[DFT-HSE06] MgO (space group Fm-3m), Au on Mg's site, charge 0, spin 1/2, about D4h symmetry, nucleus: Mg with 6 O at 2.09 to 2.12 Å, 2.99 Å from the atom with the most spin, mean of 4 alike (remark: the isotropic part lacks core polarization): isotropic HFCC of magnesium-25 = 0.78 MHz, anisotropic ²⁵Mg hyperfine coupling constant b (A∥ = a + 2b) = -0.10 MHz